First-principles data

Crystal  Case  Method  Separation of the gallium and bromine atoms between which the reaction forms a bond [Å]  Ga–Br Mayer BO (bond made in the reaction)
an intermediate of the gas-phase ligand exchange TiBr4 + Ga(CH3)3 → Ti(CH3)Br3 + Ga(CH3)2Br  singlet, with both the old and the new bonds  ωB97X-D3(BJ)  2.51  0.41